| compound | space group | case | method | computed bandgap energy [eV] | experimental value |
|---|---|---|---|---|---|
| Al3B5N8 | Amm2 | at 6 GPa | HSE06 | 4.03 | - |
| Na2Cu4S3 | C2/m | +2.4% biaxial strain in the (010) plane, other dimensions held | HSE06 | 0.71 | - |
| PbCd5S3Se3 | Cm | +1.5% shear, axes [100] and [010] | PBEsol | 0.75 | - |
| H2SnMoO6 | R-3 | - | GW (G₀W₀@PBE) | 2.56 | - |
| BaPtAl | P-6m2 | - | RPBE | 0.00 | - |
| YIn2AlO6 | R3 | uniaxially strained by +1.6% along [0001], zero transverse strain | PBE | 1.98 | - |
| ordered Sn0.5Ge0.5Se0.25S0.5Te0.25 | Pm | uniaxially strained by +1.6% along [001], zero transverse strain | PBE0@PBE | 1.30 | - |
| In4Ga2NSb5 | P3m1 | - | PBEsol | 0.00 | - |
| potassium calcium fluoride | Pm-3m | - | GW (G₀W₀@PBE) | 9.89 | KCaF3 (Pnma): band gap 10.86 eV |
| ScNbPTe2 | R3m | - | optB88-vdW | 0.00 | - |
| WMoSTe3 | P3m1 | -1.2% uniaxial strain along [1-100] | rVV10 | 0.21 | - |
| ordered SrZr0.5Ti0.5O3 | I4/m | - | r2SCAN | 3.28 | - |
| orthorhombic tridymite (silica) | C2221 | ε_[100] = +0.5%, uniaxial | PBE0@PBE | 8.09 | unstrained SiO2 (quartz, P3121): band gap 9.0 eV (approximate) |
| InGaSSe | - | sheet, -1.5% biaxial strain in its plane | HSE06@PBE | 2.21 | - |
| Al2AsBi | P3m1 | - | PBE+D3 | 0.00 | - |
| SrReO3 | P63mc | - | PBEsol | 0.00 | - |
| W3Mn3B4 | Amm2 | - | PW91 | 0.00 | - |
| CdAl2GeO6 | R3 | +0.75% shear, axes [1-100] and [11-20] | HSE06@PBE | 4.19 | - |
| SrMn2O4 | C2/c | ε_[100] = +1%, uniaxial | PBE | 1.16 | - |
| InGaAlN3 | Cc | ε_biax = -1.2% in the (100) plane | HSE06@PBE | 2.96 | - |
| CoPtNiSi6 | P3m1 | - | r2SCAN | 0.00 | - |
| Rb2WCl6 | Fm-3m | at p = 2 GPa | r2SCAN | 0.00 | - |
| ordered Mg0.25Hg0.5Zn0.25Se | P-4m2 | - | LAK | 1.01 | - |
| hafnium silicate | Cmmm | at p = 6 GPa | GLLB-SC | 4.55 | HfSiO4 (amorphous) at ambient pressure: band gap 6.0 eV |
| IrRhAl2 | P4/mmm | - | vdW-DF | 0.00 | - |
| ZrGe3O8 | C222 | ε_biax = -3% in the (100) plane | PBE | 2.74 | - |
| ordered Si1.5Ge1.5N4 | Cc | +5.4% shear, axes [001] and [010] | PBEsol | 3.38 | - |
| Ga4As2NSb | Pm | - | LAK | 0.00 | - |
| MnFe6Co | P4/mmm | ε_biax = -1% in the (001) plane | PBEsol | 0.00 | - |
| WMo3Te8 | Imm2 | +1% uniaxial strain along [001] | optB88-vdW | 0.71 | - |
| ordered Mg0.5Zn0.5Te | P-4m2 | - | LDA | 1.56 | - |
| ferroelectric lithium tantalate | - | ε_[11-20] = +1.5%, uniaxial | HSE06@PBE | 5.58 | unstrained LiTaO3 (R3c): band gap 4.7 eV |